Calculated properties

1. CaMg3Se4 (space group Cm), -3.6% uniaxial strain along [010], other dimensions held: DFT (PBEsol) (remark: without LO-TO splitting) ω_max(Γ) 314 cm-1
2. Mo8Ta (space group No. 139), +1.5% shear deformation between [001] and [100]: EAM (force field) (remark: without LO-TO splitting) ω_max(Γ) 252 cm-1
3. AlIn2 (space group No. 123): DFT (PBEsol) (remark: without LO-TO splitting) ω_max(Γ) 211 cm-1
4. K2SiP2 (space group Ibam): r2SCAN meta-GGA (remark: without LO-TO splitting) ω_max(Γ) 485 cm-1
5. AlTl4AgSe8 (space group No. 111): r2SCAN meta-GGA (remark: without LO-TO splitting) ω_max(Γ) 356 cm-1
6. Na2TeCl2Br4 (space group No. 87): HSE06 hybrid DFT (remark: doubtful: it relaxed to a cell whose proportions differ from the given one's by over 8%; without LO-TO splitting) ω_max(Γ) 279 cm-1
7. Pb5SSe4 (space group R3m), on the lattice of Hg5SSe4: r2SCAN meta-GGA (remark: without LO-TO splitting) ω_max(Γ) 244 cm-1
8. InGa3Zn2O8 (space group No. 166): SevenNet-0 (machine-learned potential) (remark: without LO-TO splitting) ω_max(Γ) 624 cm-1